Computed values

At the r²SCAN level, CaPtSb in P-6m2 shows an ε2^inter(0.5 eV) of 0.32, an ε2^inter(0.75 eV) of 3.1, an ε2^inter(1 eV) of 16, an ε2^inter(1.25 eV) of 18, an ε2^inter(1.5 eV) of 5.3 and an ε2^inter(2 eV) of 7.5.
At the r²SCAN level, ScCuIn2 in Cmcm shows an unscreened intraband plasma energy of 3.75 eV, a minimum unscreened plasma energy over polarizations of 3.32 eV, a lowest plasmon energy of 12.52 eV, a solar absorptance at zero transmittance of 44 %, a visible light transmission (VLT) through a 10 nm film of 24 % and a width of the photon-energy range with hyperbolic dispersion of 0.00 eV.
According to r²SCAN, Nb3Ru4Zn in I4/mmm has a Nb 4d PDOS at EF (states/eV/Nb atom) of 0.64, a Ru 4d PDOS at EF (states/eV/Ru atom) of 0.32 and a Zn 3d PDOS at EF (states/eV/Zn atom) of 0.005.
At the r2SCAN shifted to the HSE06 gap level, Tl2PbOsO6 in R-3 shows a calculated energy difference ΔE (absorption onset minus band gap) of 0.36 eV, a direct absorption onset at α = 10 μm⁻¹ of 1.25 eV, a coefficient of direct absorption for 589 nm light of 52 per μm and a maximum theoretical PV efficiency for a 0.5-micrometer-thick absorber (direct absorption only) of 13.7 %.